Simulation summary

Task: estimate the HSE06 result for the (010) face of monoclinic InTaO$_{3}$ in C2/m (8.3-Å-thick slab).
Answer: E$_{vac}$ − E$_{VBM}$ 4.85 eV

Q: What does PET-MAD-S 1.6 (machine-learned potential) give for F substituting for H in LiNiH3 in Pm-3m (1 in 24)?
A: The energy of substitution is -2.49 eV.

Task: estimate the r2SCAN result for Mg4La4BiSb3O2 in Amm2.
Answer: ρ$_{calc}$ 6.294 g/cm³, mean nearest-neighbour (NN) spacing 2.610 Å, unit cell dimension a 6.388 Å, lattice parameter b 6.388 Å, cell length c 16.28 Å and Sb–neighbour distance averaged over the 9 closest atoms 3.181 Å

Experimentally, ZnO (hexagonal, P63mc) has a band gap of 3.3 eV.
Q: What does SCAN+rVV10 give for rock-salt ZnO?
A: The calculated largest gap near E$_{F}$ is 1.446 eV and the calculated energy gap between occupied and unoccupied states is 1.446 eV.

Q: What does r2SCAN+D3(BJ) give for a two-dimensional crystal of monoclinic BiSb$_{5}$Se$_{6}$Te$_{3}$ in Cm (2 ML)?
A: The E$_{vac}$ − E$_{VBM}$ is 5.44 eV.

Q: What does PBEsol+SOC give for a (0001)-oriented film of Fe$_{2}$Co$_{2}$Ge (thickness t ≈ 12 Å (ordered-cell indices), Ni substitution at the outermost Fe sites)?
A: The E$_{vac}$ − E$_{F}$ is 4.48 eV.

Task: estimate the HSE06 result for substitutional mercury on the gallium site (site 2 of 3) in tetragonal Ag$_{3}$Ga$_{2}$AlSe$_{6}$ in I$\bar{4}$ (substituted fraction x = 1/4) (remark: doubtful).
Answer: net spin magnetic moment per cell 0.250 μ_B and highest spin magnetic moment among all atomic sites 0.031 μ_B

Q: What does HSE06 give for the (11-20) surface of LiSbO3 in R-3c (7.8 Å film)?
A: The E$_{vac}$ − E$_{VBM}$ is 8.53 eV.